When triclinic MgS$_{5}$Br$_{4}$ (P1) is calculated with r2SCAN+rVV10, the volumetric mass density is 2.92 g/cm³, the energy above the convex hull of competing phases is 73 meV atom⁻¹ and the E$_{coh}$ per atom is 2.75 eV/atom.
We ran DFT-r2SCAN on rhombohedral RbKSi$_{4}$O$_{9}$ (R3) and found that its volumetric mass density is 2.42 g/cm³, its energy above the convex hull of competing phases is 32 meV atom⁻¹ and its E$_{coh}$ per atom is 5.86 eV/atom.
We ran r2SCAN+rVV10 on CsNb16Si4Te16 (I4/m) and found that its volumetric mass density is 5.98 g/cm³, its energy above the convex hull of competing phases is -24 meV atom⁻¹, its E$_{coh}$ per atom is 5.31 eV/atom and its D(E$_{F}$) is 0.11 per eV per atom.
When cubic LiScAg$_{2}$ (Fm$\bar{3}$m) is calculated with DFT-r2SCAN, the volumetric mass density is 6.16 g/cm³, the energy above the convex hull of competing phases is 60 meV atom⁻¹, the E$_{coh}$ per atom is 3.00 eV/atom and the D(E$_{F}$) is 0.83 per eV per atom.
When triclinic Cs$_{3}$Co$_{2}$NbN$_{4}$ (P$\bar{1}$) is calculated with DFT-r2SCAN, the volumetric mass density is 4.79 g/cm³ and the E$_{coh}$ per atom is 4.09 eV/atom.
When rhombohedral HfPt$_{6}$Ag (R$\bar{3}$m) is calculated with DFT-r2SCAN, the volumetric mass density is 19.05 g/cm³, the energy above the convex hull of competing phases is 28 meV atom⁻¹, the E$_{coh}$ per atom is 6.00 eV/atom and the D(E$_{F}$) is 0.91 per eV per atom.
When hexagonal SrPd$_{2}$Pt$_{3}$ (P6/mmm) is calculated with DFT-r2SCAN, the volumetric mass density is 13.24 g/cm³, the energy above the convex hull of competing phases is -12 meV atom⁻¹, the E$_{coh}$ per atom is 5.07 eV/atom and the D(E$_{F}$) is 0.59 per eV per atom.
When monoclinic BiNb$_{18}$Sb$_{10}$HTe$_{31}$ (Cm) (NM calculation) is calculated with r2SCAN+rVV10, the volumetric mass density is 8.10 g/cm³ and the E$_{coh}$ per atom is 4.27 eV/atom.
When monoclinic Ga$_{4}$As$_{2}$O$_{9}$ (P2/m) is calculated with DFT-r2SCAN, the volumetric mass density is 5.23 g/cm³, the energy above the convex hull of competing phases is 41 meV atom⁻¹ and the E$_{coh}$ per atom is 4.62 eV/atom.
We ran r2SCAN+rVV10 on ZnN4H8Cl2 (C2/m) and found that its volumetric mass density is 2.42 g/cm³, its energy above the convex hull of competing phases is 150 meV atom⁻¹ and its E$_{coh}$ per atom is 3.30 eV/atom.
When triclinic Dy$_{5}$W(BO$_{3}$)$_{6}$ (P$\bar{1}$) is calculated with DFT-r2SCAN, the volumetric mass density is 6.48 g/cm³.
When CsOs16Si14Sb2 (P4/mmm) is calculated with DFT-r2SCAN, the volumetric mass density is 12.70 g/cm³, the energy above the convex hull of competing phases is 62 meV atom⁻¹, the E$_{coh}$ per atom is 6.39 eV/atom and the D(E$_{F}$) is 0.30 per eV per atom.
When orthorhombic Sr$_{3}$B$_{3}$N$_{4}$SCl (Cmc2$_{1}$) is calculated with r2SCAN+rVV10, the volumetric mass density is 3.31 g/cm³, the energy above the convex hull of competing phases is 169 meV atom⁻¹, the E$_{coh}$ per atom is 5.62 eV/atom and the D(E$_{F}$) is 0.11 per eV per atom.
We ran DFT-r2SCAN on Dy10TiSi9O34 (Cm) and found that its volumetric mass density is 5.72 g/cm³ and its energy above the convex hull of competing phases is 38 meV atom⁻¹.
We ran DFT-r2SCAN on hexagonal Nb$_{3}$As$_{2}$S$_{2}$ (P6$_{3}$/mmc) and found that its volumetric mass density is 6.29 g/cm³, its energy above the convex hull of competing phases is 62 meV atom⁻¹, its E$_{coh}$ per atom is 5.39 eV/atom and its D(E$_{F}$) is 0.41 per eV per atom.
When monoclinic ThB$_{2}$O$_{5}$ (P2$_{1}$/c) is calculated with DFT-r2SCAN, the volumetric mass density is 6.84 g/cm³, the energy above the convex hull of competing phases is 20 meV atom⁻¹ and the E$_{coh}$ per atom is 7.23 eV/atom. As measured, ThB2O5 (monoclinic, C2/m) has a density of 5.53 g/cm³.
When NbSn3 (P42/mnm) is calculated with DFT-PBEsol, the volumetric mass density is 7.45 g/cm³, the energy above the convex hull of competing phases is 39 meV atom⁻¹ and the D(E$_{F}$) is 0.53 per eV per atom.
When orthorhombic ordered Ge$_{0.5}$Si$_{0.5}$O$_{2}$ (C222$_{1}$) is calculated with DFT-r2SCAN, the volumetric mass density is 3.18 g/cm³, the energy above the convex hull of competing phases is 51 meV atom⁻¹ and the E$_{coh}$ per atom is 5.69 eV/atom.
We ran DFT-r2SCAN on tetragonal NdNiSb$_{2}$ (P4/nmm) and found that its volumetric mass density is 7.85 g/cm³, its energy above the convex hull of competing phases is 45 meV atom⁻¹ and its D(E$_{F}$) is 0.59 per eV per atom.
We ran DFT-r2SCAN on Cu3MoAsSe3 (Pma2) and found that its volumetric mass density is 5.70 g/cm³, its energy above the convex hull of competing phases is 11 meV atom⁻¹ and its E$_{coh}$ per atom is 3.80 eV/atom.
We ran DFT-r2SCAN on Ca7In2O10 (P-1) and found that its volumetric mass density is 4.20 g/cm³, its energy above the convex hull of competing phases is 32 meV atom⁻¹ and its E$_{coh}$ per atom is 5.35 eV/atom.
We ran DFT-r2SCAN on orthorhombic Hf$_{2}$TaC$_{3}$ (Immm) and found that its volumetric mass density is 13.29 g/cm³, its energy above the convex hull of competing phases is 2 meV atom⁻¹, its E$_{coh}$ per atom is 8.24 eV/atom and its D(E$_{F}$) is 0.21 per eV per atom.
When trigonal GaNb$_{4}$Se$_{9}$ (P3m1) is calculated with r2SCAN+rVV10, the volumetric mass density is 4.62 g/cm³, the energy above the convex hull of competing phases is 190 meV atom⁻¹, the E$_{coh}$ per atom is 4.66 eV/atom and the D(E$_{F}$) is 0.52 per eV per atom.
When triclinic TiAgGe$_{2}$ (P$\bar{1}$) is calculated with DFT-r2SCAN, the volumetric mass density is 7.61 g/cm³, the energy above the convex hull of competing phases is 145 meV atom⁻¹, the E$_{coh}$ per atom is 4.01 eV/atom and the D(E$_{F}$) is 0.45 per eV per atom.
When orthorhombic Ga$_{3}$SbAs$_{2}$ (Cmc2$_{1}$) is calculated with DFT-r2SCAN, the volumetric mass density is 5.38 g/cm³, the energy above the convex hull of competing phases is 40 meV atom⁻¹ and the E$_{coh}$ per atom is 3.13 eV/atom.
We ran DFT-r2SCAN on tetragonal PtBe$_{12}$ (I4/mmm) and found that its volumetric mass density is 4.61 g/cm³, its energy above the convex hull of competing phases is 130 meV atom⁻¹, its E$_{coh}$ per atom is 4.04 eV/atom and its D(E$_{F}$) is 0.13 per eV per atom. In the lab, it shows a density of 4.521 g/cm³ (X-ray density).
When tetragonal Pb$_{3}$O$_{2}$(OH)$_{2}$ (I$\bar{4}$) is calculated with vdW-DF-cx, the volumetric mass density is 6.27 g/cm³ and the energy above the convex hull of competing phases is 39 meV atom⁻¹. In experiments on Pb3O2(OH)2 (P-421c), the density is 7.592 g/cm³.
When Ag20Bi3RuF32 (I-4) is calculated with DFT-r2SCAN, the volumetric mass density is 7.50 g/cm³ and the E$_{coh}$ per atom is 3.27 eV/atom.
When tetragonal BaSr$_{2}$RhPd$_{2}$B$_{3}$N$_{3}$ (P$\bar{4}$m2) is calculated with DFT-r2SCAN, the volumetric mass density is 6.43 g/cm³, the energy above the convex hull of competing phases is 67 meV atom⁻¹, the E$_{coh}$ per atom is 5.28 eV/atom and the D(E$_{F}$) is 0.12 per eV per atom.
When rhombohedral ordered Sr$_{0.25}$Ca$_{0.75}$Zr$_{4}$C$_{3}$N$_{2}$ (R$\bar{3}$m) is calculated with DFT-r2SCAN, the volumetric mass density is 6.01 g/cm³, the energy above the convex hull of competing phases is 35 meV atom⁻¹ and the D(E$_{F}$) is 0.11 per eV per atom.
We ran r2SCAN+U on monoclinic Y$_{2}$W$_{3}$O$_{12}$ (C2/c) and found that its volumetric mass density is 6.67 g/cm³ and its energy above the convex hull of competing phases is -12 meV atom⁻¹. In experiments on Y2W3O12 (Pbcn), the density is 4.4 g/cm³.
When cubic Ga$_{4}$Si$_{3}$P$_{3}$N$_{13}$ (P$\bar{4}$3n) is calculated with DFT-PBEsol, the volumetric mass density is 4.09 g/cm³ and the energy above the convex hull of competing phases is -19 meV atom⁻¹.